Computed values

Cl loss from adsorbed MoO$_2$(NH$_3$)Cl$_2$ to give MoO$_2$(NH$_3$)Cl* and Cl* on β-Mo$_2$N(001) with Mo/N termination by rev-vdW-DF2 (remark: this method puts whole depositions too far uphill) → reaction energy with each species adsorbed separately 0.24 eV
B-Ta$_2$O$_5$, substitutional vanadium impurity at the Ta site by DFT-HSE06 (remark: this method missed its lab check on levels) → emission FWHM at 300 K for electron capture in charge state 0 0.81 eV
the gas-phase reaction SMe2 → SMe + Me by PBE0-D3(BJ) (remark: not checked against measurements) → bond-breaking enthalpy at 298 K 300.0 kJ/mol, reaction entropy at 298 K and 1 bar 156 J/(mol K)
diamond cubic Si (Fd-3m), In on Si's site next to interstitial Fe, charge 0, spin 3/2, about C2v symmetry, nucleus: Si with 4 Si at 2.34 to 2.41 Å and 1 Fe at 2.78 Å, 2.78 Å from the atom with the most spin, mean of 4 alike by r²SCAN on HSE06 geometries → atomic spin population (Voronoi partitioning) -0.016 electrons
clean TiN(100), reaction C6H9* + H2 → hexyne + H* at a full inhibitor layer of 3-hexyne (bound by hexyne → C6H9* + ½ H2; 2.8 per nm²), 1.78 nm² slab cell, gas phase at 10 Pa by transition-state theory on r²SCAN+rVV10 (remark: this method missed its lab check on layers' densities and losses) → log10 of the desorption rate constant of the gaseous product in s⁻¹ at 250 °C 11.4, log10 of the reactive uptake coefficient at 250 °C -7.2
amorphous In-Ga-Zn oxide (In:Ga:Zn = 1:3:2), Zn atom (bonded to 4 O; 2.45 Å from the defect) at interstitial H (charge +1; as a hydroxyl; nearest metals Ga at 2.4 Å, Zn at 2.5 Å, Ga at 2.9 Å, In at 3.0 Å and In at 3.0 Å) by HSE06 on r²SCAN geometries (remark: such values missed their lab check; a learned potential made the glass; the sign means little, as η is near 1) → ⁶⁷Zn quadrupole coupling C_Q (eQV_zz/h) -10.4 MHz
Ir substituting for one Cu atom at a depth of 3.5 Å in Al-terminated θ-CuAl$_2$(001) by BEEF-vdW on rescaled rev-vdW-DF2 geometries (remark: the same calculation in rev-vdW-DF2 missed its lab check on pure metals) → Ir_Cu defect formation energy with chemical potentials from solid Ir and solid Cu -1.73 eV
B1 ScS, r2SCAN-optimized geometry by PBEsol + Boltzmann transport with a constant mean free path (remark: the same calculation in r2SCAN missed its lab check) → ordinary Hall coefficient R$_0$ in the weak-field limit at 295 K (negative for electron-like carriers) -1.76 ×10⁻¹⁰ m³/C
tetragonal BaTiO3 (P4mm), Cl on O's site, on the 1b site with 2 Ti neighbours at a mean 2.05 Å by DFT-HSE06 (remark: the perfect host is probably unstable at 0 K; a further charge may be stable; this method missed its lab check) → upper limit of the stable charge-state range 1 e, minimum stable charge q$_{min}$ 0.00 e
an isolated pair of neutral K and Ir atoms, lowest electronic state found, head-on collision, by centre-of-mass energy by scalar-relativistic LDA (remark: not checked against measurements; lacks spin-orbit coupling, which matters here) → r$_{min}$ at 1 eV 1.738 Å, r$_{min}$ at 3 eV 1.654 Å, r$_{min}$ at 10 eV 1.498 Å, r$_{min}$ at 30 eV 1.307 Å, r$_{min}$ at 100 eV 1.063 Å
amorphous InGaZnO4 (cooled at 3 K/ps), O atom (bonded to 2 In, 1 Ga and 1 Zn; 3.58 Å from the defect) at interstitial H (charge -1; as a hydroxyl; nearest metals Ga at 2.2 Å, In at 2.5 Å, Zn at 2.6 Å, Ga at 2.7 Å and Ga at 2.8 Å) by DFT-r2SCAN (remark: not checked against measurements; a learned potential made the glass; it may ionize in a larger cell; metals trap two of the electrons, and in HSE06 such forms are almost never as stable as charge +1; includes a lasting rearrangement of the glass; without the cell's charged background, about 0.2 eV higher per unit of positive charge; with the core hole its sign may differ) → initial-state O 1s binding energy relative to the average for oxygen in the defect-free film -0.29 eV, initial-state O 1s core-level binding energy shift relative to the same atom in the defect-free structure -0.07 eV
gas-phase ligand exchange Cu(Me-amd) + Si2H6 → CuH + CH3NC(CH3)N(CH3)SiH2SiH3, Me-amd: N,N'-dimethylacetamidinate by transition-state theory with Eckart tunneling on PBE0-D3(BJ)//ωB97X-D3(BJ) (remark: not checked against measurements; overstated, as the saddle lies below the reactants; the pair may be trapped as a complex) → log10 of the bimolecular rate constant in cm³/(molecule·s) at 100 °C (high-pressure limit) -9.6, log10 of the bimolecular rate constant in cm³/(molecule·s) at 200 °C (high-pressure limit) -9.7, log10 of the bimolecular rate constant in cm³/(molecule·s) at 300 °C (high-pressure limit) -9.8, log10 of the bimolecular rate constant in cm³/(molecule·s) at 400 °C (high-pressure limit) -10.3
low-density amorphous SiO$_2$, one N2 molecule, lowest-energy site in one cell, centered 3.19 Å from the nearest atom of the pristine glass, shortest contact N–O 3.18 Å by PBE0-D3(BJ) on r²SCAN+rVV10 geometries (remark: not checked against measurements; the glass is a bond-switching model) → E(host + dissolved gas) − E(host) − E(free gas) -0.24 eV
H_O (one H on an O site) in amorphous In-Ga-Zn oxide with In:Ga:Zn = 3:2:1, defect charge +1, H bridging Zn and Ga at 1.64 and 1.72 Å respectively, H to nearest O 2.50 Å by DFT-r2SCAN (remark: a learned potential made the glass; this method's wavenumbers just missed their lab check) → top harmonic frequency among the H vibrations 1701 1/cm, q$_{Bader}$(H) -0.45 e
the aqueous cleavage of the Ge-Si bond of Ge(OH)3-SiH3 (a cluster model of SiGe) by OH⁻, 3 further explicit waters, etchant at 1 mol/L, associative path by ωB97M-V/C-PCM//B3LYP-D4 (remark: this method missed its lab check; ωB97M-V's barriers for Ge and SiGe are far above those from measured etch rates) → Gibbs free energy of activation ΔG‡ at 25 °C for the greatest climb from the reactants or any previously reached minimum 70.6 kJ/mol, per-bond log10 TST rate (rate in s⁻¹) for 1 M etchant at T = 25 °C 0.4
the gas-phase dissociative electron attachment e⁻ + HN3 → NNN + H⁻, parent molecule: hydrazoic acid by r²SCAN-D4//ωB97X-D3(BJ) (remark: not checked against measurements) → 0 K thermochemical limit for the reaction 2.95 eV